With DFT-r2SCAN, we obtain for MgSc₂Sn₂ (space group P4/mbm, tetragonal) a cell volume per atom of 23.3 Å³/atom. Calculations on F₆RaSn(11-20) surface (space group R-3, rhombohedral) (3.8 Å thick layer) with DFT-HSE06 yield a calculated energy band gap of 7.79 eV. Calculations on H substituting for O (H_O) (6-fold site) in T′-phase lanthanum copper oxide (substituted fraction x = 1/20) with DFT-HSE06 yield a density of states N(E) averaged over approximately E_F ± 0.4 eV of 0.033 states/eV per atom. With DFT-PBEsol, we obtain for La substituting for Sr (La_Sr) in AlAu₄Sn₃Sr₂ (space group P-4m2, tetragonal) (substituted fraction x = 1/6) a ΔE_sub of -0.47 eV. Calculations on Hf substituting for Sc (Hf_Sc) in Ga₈RhSc₂ (space group Cmmm, orthorhombic) (substituted fraction x = 1/6) with DFT (LDA) yield a density of states N(E) averaged over approximately E_F ± 0.4 eV of 0.330 states/eV per atom. Calculations on Al₄As₄SeZn (space group R3m, rhombohedral) with DFT (LDA) (remark: doubtful: it includes the strain energy of another functional's geometry) yield an E_f of -0.50 eV/atom. With r²SCAN+SOC, we obtain for the (100) surface of TiSiNbGe3 (space group C2) (6.4 Å film) a density of states N(E) averaged over approximately E_F ± 0.2 eV of 0.503 states/eV per atom. Calculations on H₆HfK₂ (space group P-62m, hexagonal) with SevenNet-l3i5 (machine-learned potential) yield a bulk elastic modulus of 29 GPa. With HISS, we obtain for ordered Sn₀.₂₅Ge₀.₇₅(010) surface (space group Imm2, orthorhombic) (H-terminated 6.8 Å slab) (remark: doubtful: this k-mesh is coarse for a metal) an E_vac − E_CBM of 4.02 eV. With r²SCAN+D3(BJ)-ATM, we obtain for CaRh₉Y₂ (space group C2/m, monoclinic) a density of states N(E) averaged over approximately E_F ± 0.4 eV of 0.940 states/eV per atom. Calculations on a neutral Ag self-interstitial (Agᵢ) in AgLaYZn (space group P4mm, tetragonal) (32-site supercell) with r²SCAN+SOC yield a density of states N(E) averaged over approximately E_F ± 0.4 eV of 0.798 states/eV per atom. With DFT (LDA), we obtain for a sheet of ZrGeSeTe3 (space group Cmc21) (1 layer) a reciprocal of the direction-averaged inverse hole effective mass of 0.423 m_0. Calculations on CsS₂SeTi(100) surface (space group P-1, triclinic) (5.4 Å thick layer) with DFT-HSE06 yield an E_vac − E_CBM of 3.20 eV. Calculations on NTi₃Zn₃ (space group Fd-3m, cubic) with DFT-PBEsol yield an E_f of -0.80 eV/atom. With BEEF-vdW, we obtain for the (001) surface of ZrTiPd (space group P4/nmm) (10.5 Å film) a work function φ of 4.19 eV. With DFT-r2SCAN, we obtain for FeV₂W(110) surface (space group Fm-3m, cubic) (10.4 Å thick layer) (remark: doubtful) a density of states N(E) averaged over approximately E_F ± 0.2 eV of 0.662 states/eV per atom, a spin polarisation near the Fermi level of -4.51 % and a max. atomic spin moment m_s of 2.765 μB. Calculations on Nb substituting for Hf (Nb_Hf) (site 2 of 3) in Hf₃S₄Te₂ (space group P3m1, trigonal) (substituted fraction x = 1/12) with rVV10 yield a density of states N(E) averaged over approximately E_F ± 0.4 eV of 0.318 states/eV per atom. With r²SCAN+SOC, we obtain for Nb substituting for Ta (site 1 of 4) in Ta15W (space group Pm-3m) (1 in 30) a density of states N(E) averaged over approximately E_F ± 0.4 eV of 1.231 states/eV per atom. With WC, we obtain for F₆PdSb (space group Fm-3m, cubic) an E_f of -1.72 eV/atom. With HISS+SOC, we obtain for the (11-20) surface of BaHfAs2 (space group R-3m) (8.0 Å film) (remark: doubtful: it includes the strain energy of another functional's geometry) a specific surface energy of 0.76 J/m2. When bulk Y2Ti2O5S2 (I4/mmm) is measured, the band gap is 1.9 eV. Calculations on yttrium titanium oxysulfide(101) surface (space group I4/mmm, tetragonal) (7.4 Å thick layer) with HISS yield a calculated energy band gap of 2.86 eV. With DFT-PBEsol, we obtain for Nb substituting for Ta (site 2 of 3) in Ta5Rh (space group P4/mmm) (1 in 20) a density of states N(E) averaged over approximately E_F ± 0.4 eV of 0.820 states/eV per atom. Calculations on a neutral N monovacancy (V_N) (site 2 of 5) in ordered Ga₀.₂Al₀.₈N (space group Cm, monoclinic) (50-site supercell) with DFT-HSE06 yield an average displacement of first-nearest-neighbor atoms away from the defect site of -0.043 Å and a largest displacement of a host atom of 0.098 Å. With r²SCAN+SOC, we obtain for the (100) surface of In2PAs (space group Pca21) (10.9 Å film) an ionisation energy of 5.14 eV. Calculations on Cu₅NiRu₂(11-20) surface (space group P3m1, trigonal) (6.4 Å thick layer) with HISS yield a density of states N(E) averaged over approximately E_F ± 0.2 eV of 0.379 states/eV per atom. Calculations on In substituting for Al (In_Al) (site 3 of 3) in Al₃GaN₆Sc₂ (space group P4mm, tetragonal) (substituted fraction x = 1/12) with DFT-HSE06 yield a ΔE_sub of 3.51 eV. With AK13, we obtain for CaGaI₃ (space group C2/m, monoclinic) a calculated widest gap in the density of states around E_F of 3.913 eV and a calculated energy separation between the highest filled and lowest empty states of 3.913 eV. Calculations on a neutral Mo-on-Te antisite (site 3 of 3) in Mo2STe3 (space group P-6m2) (36-atom cell) with DFT-r2SCAN (remark: doubtful: the moment doesn't fit the electron count, so bands are partly filled on this k-mesh) yield a net μ_spin per cell of 1.377 μB and a max. atomic spin moment m_s of 0.914 μB. Calculations on Ti10Sn7 (space group P-31m) with DFT-HSE06 yield a density of states N(E) averaged over approximately E_F ± 0.4 eV of 0.608 states/eV per atom. With r²SCAN+rVV10, we obtain for Bi₃O₆Sc(010) surface (space group P2₁/c, monoclinic) (9.2 Å thick layer) a specific surface energy of 0.72 J/m2. With r²SCAN+SOC, we obtain for As substituting for Ge (As_Ge) in GeNTa₃ (space group Cmcm, orthorhombic) (substituted fraction x = 1/6) a density of states N(E) averaged over approximately E_F ± 0.4 eV of 0.417 states/eV per atom. Calculations on SrPbAl2O6 (space group Fm-3m) with DFT-r2SCAN (remark: doubtful: the cell and its end members may not have kept one structure) yield an energy of mixing ΔE_mix (reference states: SrAlO₃ and PbAlO₃, both in space group Pm-3m) of -8.804 meV atom⁻¹.